DFT results

* In1 Ta4 (R-3m): r2SCAN meta-GGA ρ 14.92 g/cm³, energy above the lowest-energy combination of other phases 118 meV per atom, cohesive energy of the solid 6.73 eV atom⁻¹, DOS(EF) 0.99 per eV per atom
* As1 In32 P31 (P-43m): HSE06 hybrid DFT theoretical energy gap 1.4 eV
* Ag1 Ca1 F5 (P-1): r2SCAN meta-GGA Wulff area fraction of the main facet family 22 %
* europium dicarbide (I4/mmm): r2SCAN meta-GGA shear modulus G 30 GPa, Young modulus 77 GPa
* Bi2 S2 Te1 (R3m): r2SCAN+rVV10 shear modulus G 21 GPa, Young modulus 52 GPa
* Tb11Ni4In9 (Cmmm): r2SCAN meta-GGA shear modulus G 38 GPa, Young modulus 98 GPa
* ilmenite sodium bismuthate (R-3): an optimally tuned hybrid (PBE-based, with a spin-orbit correction) theoretical difference between the minimum direct gap and the fundamental gap with the optimally tuned hybrid functional 0.09 eV
* Al2 Mo1(010) (Cmcm): the study of adsorption in HSE06+D4 (starting from r2SCAN's structures) E_ads(H) from HSE06+D4 -0.34 eV, E_ads(S) from HSE06+D4 -1.96 eV, E_ads(H) − E_ads(S) (HSE06+D4) 1.62 eV
* L12 LuAl3 (Pm-3m): r2SCAN meta-GGA cell volume per atom 18 Å³ per atom
* Bi1 Cs1 Hg1 Te3(130) (Cmcm): r2SCAN+rVV10 surface energy σ 0.3 J/m2
* C2 Zr3(0001) (R-3m): r2SCAN meta-GGA surface energy σ 1.4 J/m2
* spinel zinc gallate (Fd-3m): r2SCAN+rVV10 heat of formation -2.1 eV atom⁻¹